Simulation summary

PBE0-D3(BJ)/SMD//B3LYP-D4 predicts that the aqueous cleavage of the Si-Ge bond of SiH2-Ge on an edge of a ten-atom cage cut from silicon and capped with H, as on a (100) face, with Si elsewhere (a cluster model of SiGe) by HF2⁻ (3 further explicit waters, etchant at 1 mol/L, associative path) (remark: this method missed its lab check; no saddle was found, so a constrained structure stands in for it) has a Gibbs energy of the second transition state relative to the separated reactants (Si-Ge breaks, 25 °C) of 82.3 kJ/mol.

DFT-HSE06 gives a nitrogen vacancy defect neighboring aluminum-site beryllium (Vac_{N}–Be_{Al}) in wurtzite AlN (P6₃mc) (net spin 0 μB at charge +2 and 1 μB at charge +1) (remark: such energies were too low in their lab check) a vertical emission energy if radiative (electron capture at charge +2) of 2.67 eV, a vertical photoionization energy (electron release from charge +1) of 5.27 eV, a vertical emission energy if radiative (hole capture at charge +1) of 0.32 eV and a vertical photoionization energy (hole release from charge +2) of 2.93 eV.

ωB97X-D3(BJ) predicts that the reaction of InCl₃ with CH₃CH₂OH to form In(CH₃CH₂O)Cl₂ and HCl in the gas phase has a reaction entropy at 298 K and 1 bar of -8.5 J/(mol K) and a zero-point contribution to the reaction enthalpy of -11.2 kJ/mol.

DFT-r2SCAN predicts that interstitial Zr in monoclinic ZrO2 (P21/c) (net spin 1 μB at charge +1 and 0 μB at charge 0) (remark: the host also self-traps holes; such energies were too low in their lab check) has a vertical emission energy if radiative (hole capture at charge 0) of 3.12 eV.

r2SCAN with HSE06 band edges gives Mn on Si's site in ZrSiO4 (I41/amd) (remark: a lower state may be missing; a charge may not be stable; the carriers may be the host's own; this method missed its lab check) a highest stable charge of 3 e.

PBEsol on r2SCAN+rVV10 geometries predicts that a polar Pca2_1 ZrO₂(001) slab between the (110) faces of two tungsten electrodes shorted together (8 cation planes thick, bcc W strained to fit the film, abrupt single-domain model, polarization counted from cubic fluorite, with 1/2 H added for each outermost cation at its top interface, polarized toward the top interface) (remark: not checked against measurements) has a shift of the top interface's electron barrier from the stoichiometric interface's of -0.18 eV.

DD-PBE0 on HSE06 geometries gives a manganese interstitial (Mnᵢ) in zinc-blende SiGe (an ordered alloy, charge +1, spin 2, about C3v symmetry, nucleus: Ge with 4 Si at 2.40 Å, 4.8 Å from the atom with the most spin) (remark: the isotropic part lacks core polarization) an isotropic ⁷³Ge hyperfine coupling a of 2.22 MHz and an axial ⁷³Ge hyperfine coupling b (A∥ = a + 2b) of -0.04 MHz.

DFT-r2SCAN predicts that an O atom (bonded to 2 In, 1 Ga and 1 Zn; 2.67 Å from the defect) at an O vacancy with one H 2.3 Å away (charge -1; as H on metal; the missing O was bonded to 2 In and 1 Ga; the metals nearest to the vacant site are Ga at 1.4 Å, In at 1.8 Å, In at 2.2 Å, Ga at 3.3 Å and Zn at 3.5 Å) in amorphous InGaZnO4 (cooled at 3 K/ps) (remark: not checked against measurements; a learned potential made the glass; metals trap two of the electrons, and in HSE06 such forms are almost never as stable as charge +1; without the cell's charged background, about 0.2 eV higher per unit of positive charge; with the core hole its sign may differ) has an initial-state O 1s binding-energy shift (relative to its element's mean in the defect-free film) of -0.03 eV and an initial-state O 1s binding-energy shift (relative to the same atom without the defect) of -0.10 eV.

DFT-HSE06 gives the N_O centre near the interface of Al₂O₃-capped GaN(0001) (4.7 Å into the amorphous Al2O3 from interface 1, the Ga face, (0001), of GaN against Al2O3, at a site bonded to 3 Al) (remark: one site in one model; the glass itself may hold the carrier; this method missed its lab check) a transition level above valence band of GaN (+1/0) of 0.18 eV, a transition level below conduction band of GaN (+1/0) of 3.03 eV, a transition level above valence band of amorphous Al2O3 (+1/0) of 1.10 eV and a transition level below conduction band of amorphous Al2O3 (+1/0) of 4.34 eV.

r2SCAN ΔSCF on r2SCAN+rVV10 geometries predicts that a Cl atom (bonded to Ta, and to 2 W of the surface; one of 2 alike) of intact adsorbed TaCl5 on clean W(110) (coverage 0.88 per nm²) (remark: not checked against measurements; partly dissociated, with a bond stretched by over 18%; at best metastable, as a reacted form is lower) has a core-level Cl 2p3/2 binding-energy shift (relative to Cl bonded to Ta in gaseous TaCl5, a mean over 5 such atoms, after adding the adsorbate-free surface's work function) of -1.93 eV, an initial-state part of the Cl 2p3/2 shift (relative to Cl bonded to Ta in gaseous TaCl5, a mean over 5 such atoms, after adding the adsorbate-free surface's work function) of 0.61 eV and a final-state (screening) part of the Cl 2p3/2 shift (relative to Cl bonded to Ta in gaseous TaCl5, a mean over 5 such atoms, after adding the adsorbate-free surface's work function) of -2.54 eV.

DFT-r2SCAN predicts that an O atom (bonded to 4 In; 3.44 Å from the defect) at interstitial H (charge -1; as a hydroxyl; nearest metals Zn at 2.6 Å, In at 2.6 Å, In at 2.7 Å, In at 2.8 Å and In at 2.8 Å) in a-In-Zn-O (cation ratio In:Zn = 5:1) (remark: not checked against measurements; a learned potential made the glass; it may ionize in a larger cell; metals trap two of the electrons, and in HSE06 such forms are almost never as stable as charge +1; includes a lasting rearrangement of the glass; without the cell's charged background, about 0.2 eV higher per unit of positive charge; with the core hole its sign may differ) has an initial-state O 1s binding-energy shift (relative to its element's mean in the defect-free film) of -0.19 eV and an initial-state O 1s binding-energy shift (relative to the same atom without the defect) of -0.73 eV.

HSE06 on r2SCAN+rVV10 geometries gives (Al,V)-codoped HfO₂ in the non-polar Pbcn phase, with Al on 3.12% and V on 3.12% of cation sites (stress-free, one quasi-random Hf30AlVO64 cell) (remark: not checked against measurements) a highest filled level relative to the polar Pca21 phase's (aligned at the anions) of -0.30 eV and a lowest empty level relative to the polar Pca21 phase's (aligned at the anions) of 0.15 eV.

optB88-vdW//rev-vdW-DF2 predicts that the reaction Ti(CH3)2Cp2(g) + 3/4 N2H4(g) → TiN(s) + 2 CpH(g) + 1/12 N2(g) + 2 CH3(g) + 1/3 NH3(g) (remark: this method missed its lab check, putting depositions too far uphill) has an electronic reaction energy of 1.12 eV, a reaction free energy with each gas at 1 bar (200 °C) of -1.25 eV, a reaction free energy with each gas at 1 bar (300 °C) of -1.66 eV and a reaction free energy with each gas at 1 bar (400 °C) of -2.07 eV.

r2SCAN+rVV10 gives a gain peak (mostly the rock of CH3 bonded to N) in the infrared difference spectrum (after less before, reacting groups only, field normal to the surface, 20 cm-1 line width) of the step N-H* + Hf(NMe2)4 → N-Hf(NMe2)3* + HNMe2 on a-Si₃N₄ with NH₂ and NH surface densities of 4.3 and 4.3 nm⁻² (1.2 nm² cell) (remark: such values missed their lab check in r2SCAN+rVV10; one small patch, and a learned potential made the glass; the product may have lower forms) a harmonic wavenumber of 1269 cm-1.

CCSD(T)//ωB97X-D3(BJ) predicts that the gas-phase ion-pair formation e⁻ + AsH(NMe2) → AsH⁻ + NMe2⁺ (rearranged) + e⁻ (remark: not checked against measurements) has a thermochemical threshold energy at 0 K of 7.04 eV.

optB86b-vdW on r2SCAN geometries gives titanium-site gallium (Ga_{Ti}) in TiTaN₂ (I4₁/amd) (an ordered alloy) (remark: not checked against measurements) a solution energy (against bulk Ga and bulk Ti) of 4.20 eV.

r2SCAN on HSE06 geometries predicts that an oxygen self-interstitial neighboring hafnium-site tungsten (Oᵢ–W_{Hf}) in HfZrO₄ (Pc) (polar orthorhombic phase, Hf and Zr in alternate (001) planes, charge +1, spin 1/2, about C1 symmetry, nucleus: W with 7 O at 1.91 to 2.10 Å, part of the defect, 1.95 Å from the atom with the most spin) (remark: this charge is never the stable one) has a net spin on the atom (in its Voronoi cell) of -0.027 electrons.

r2SCAN+rVV10//rev-vdW-DF2 predicts that hydrogen loss from adsorbed CH₃CH₂OH (CH₃CH₂OH* → CH₃CH₂O* + H*) on the Ru(0001) slab carrying 1.9 preadsorbed C5H4Me groups per nm² (1.59 nm² cell) (remark: not checked against measurements) has a reaction energy (each species adsorbed separately) of -0.86 eV.

r2SCAN ΔSCF on r2SCAN+rVV10 geometries gives a surface Ta atom (bonded to 5 N, and to C of the adsorbate; 2.6 Å below the adsorbate-free surface's top heavy atom) beside reacted CF (split into C (on N and Ta) and F (on Ta)) on adsorbate-free cubic-phase TaN(100) with structural distortion (coverage 0.65 per nm²) (remark: its lab check passed, but had no case like this; the thin slab distorts; the surface is metastable, as it has a lower form; the slab is probably too thin, so it may be 0.4 eV off; its calibration, in a metal, may not carry over; other products may be lower) a core-level Ta 4f7/2 binding energy (from the Fermi level, calibrated to one measured line) of 23.43 eV.

DD-r2SCAN predicts that Cr on B's site in BN (F-43m) (net spin 3 μB at charge 0 and 4 μB at charge -1) (remark: the carrier changes its orbital on the way; such barriers missed their lab check, and real ones can be far lower) has a Marcus capture barrier (electron capture at charge 0) of 0.78 eV.

ωB97M-V/SMD//B3LYP-D4 predicts that the first transition state in the aqueous cleavage of the Si-C bond of Si(OH)3-CH3 (a cluster model of a low-k organosilicate) by OH⁻ (4 further explicit waters, etchant at 1 mol/L, associative path; at this point: Si-O forms) has a Si-C Wiberg bond order (bond to the leaving group) of 0.79, an intrinsic atomic orbital charge on the central Si of 1.79 e, an intrinsic atomic orbital charge on the leaving C of -0.92 e and a Si-O Wiberg bond order (forming bond) of 0.23.

LAK with a full core hole on r2SCAN geometries gives an O atom (neighbours Ga at 1.85 Å (which has 4 O), Ga at 1.87 Å (4 O), Ga at 1.91 Å (4 O)) in a-Ga-Zn-O (cation ratio Ga:Zn = 5:1) (defect-free, quenched sample 4, 1 eV broadening, energy scale calibrated to ZnO's measured peak) (remark: such values missed their lab check; a learned potential made the glass) an onset of the O K-edge absorption (where the cross-section reaches 0.25 Mb) of 533.16 eV, a centroid of the O K-edge absorption (over 528 to 548 eV) of 538.90 eV, a peak energy of the O K-edge absorption (1st of 2 peaks) of 534.7 eV and a peak energy of the O K-edge absorption (2nd of 2 peaks) of 547.2 eV.

LAK on r2SCAN geometries predicts that an O atom (bonded to 1 Ga and 3 Zn; 3.04 Å from the defect) at interstitial H (charge -1; as H on metal; nearest metals Zn at 1.6 Å, Zn at 1.7 Å, Zn at 2.0 Å, Zn at 2.7 Å and Zn at 3.4 Å) in a-Ga-Zn-O (cation ratio Ga:Zn = 1:2) (remark: such values missed their lab check; a learned potential made the glass; usually not the lowest form at this charge) has a quadrupole coupling C_Q of ¹⁷O of -3.32 MHz.

LAK gives H interstitial in a TaN(001)/amorphous SiO₂/TaN(001) stack containing 4.0 additional O per nm² (3.2 Å inside the electrode from interface 1, 8.0×10¹³ per cm²) (remark: one site in one model) a Bader charge of the H atom of -0.56 e.